{"formula": "MnSb2O6", "sg": "P-31m", "case": "(11-20) surface, 5.2 Å film", "xc": "SevenNet-l3i5 (machine-learned potential)", "surface energy [J/m2]": 1.11}
{"formula": "Y7Ga3N2", "sg": "P2/m", "case": "Si at the Ga position (Si_Ga) (12-fold site), 1 in 6", "xc": "HISS", "density of states within about 0.4 eV of the Fermi level [states/eV per atom]": 0.344}
{"formula": "BiCoO3", "sg": "Pnma", "xc": "DFT-HSE06", "formation energy [eV/atom]": -1.11}
{"formula": "Na3InSb2", "sg": "P21/c", "case": "Ge at the Sb position (Ge_Sb) (site 3 of 4), 1 in 16", "xc": "N12", "substitution energy [eV]": 1.14}
{"formula": "UIr3", "sg": "Pm-3m", "case": "(111) surface, 4.6 Å film", "xc": "DFT-r2SCAN", "density of states within about 0.2 eV of the Fermi level [states/eV per atom]": 1.565}
{"formula": "Hf2Pd2Cu2InGa", "sg": "P-4m2", "xc": "r2SCAN+SOC", "density of states within about 0.4 eV of the Fermi level [states/eV per atom]": 0.359}
{"formula": "Y5RhAu4", "sg": "P4/mmm", "case": "(101) surface, 10.3 Å film", "xc": "r2SCAN+SOC", "work function [eV]": 3.64}
{"formula": "ZrCo4Ge6", "sg": "I-42m", "xc": "DFT-r2SCAN", "volume [Å³/atom]": 14.7}
{"formula": "Cu7Zn2Ga2", "sg": "Imm2", "case": "(010) facet, 10.8 Å film", "xc": "DFT-PBEsol", "surface energy [J/m2]": 1.42}
{"formula": "Pd3Cu2In", "sg": "Cmmm", "case": "(010) surface, 18.5 Å film", "xc": "OFR2", "remark": "doubtful: it includes the strain energy of another functional's geometry", "surface energy [J/m2]": 1.33}
{"formula": "MgZnPt6", "sg": "Fm-3m", "xc": "OFR2", "formation energy [eV/atom]": -0.45}
{"formula": "Ba3Ca3As2P4", "sg": "P-62m", "xc": "DFT-r2SCAN", "computed widest gap near the Fermi level [eV]": 0.386, "computed gap between filled and empty levels [eV]": 0.386}